Computed values

Within r2SCAN, for the best-conducting or the mean polarisation, hexagonal CaInGa [P6₃mc] is found to have a lowest plasmon energy (best-conducting or mean polarization) of 12.29 eV.